Simulation summary

AlReGe in P4/nmm was studied in DFT-HSE06, where its calculated band gap equals 0.8 eV.

Within DFT-PBEsol, NaZn4Sb3 in P63/mmc is found to have a calculated band gap of 0.0 eV.

Cs3BAsP in Cc was studied in DFT-HSE06, where its calculated band gap equals 2.3 eV.

When ZnMoO4 (P2/c) is measured, the band gap is 3.22 eV (wolframite). monoclinic zinc molybdate was studied in TASK, where its calculated band gap equals 2.8 eV.